CdAuSc (P4/mmm, No. 123) / LDA / density of states N(E) averaged over approximately EF ± 0.4 eV 0.575 states/eV per atom
Al₂NiSc (Cmcm, No. 63) / r²SCAN / lattice constant a 3.987 Å / lattice parameter b 9.516 Å / c lattice constant 6.652 Å / crystal density 4.148 g/cm^3 / mean NN distance 2.467 Å / mean separation ⟨d⟩ between scandium and its 13 closest neighbors 2.986 Å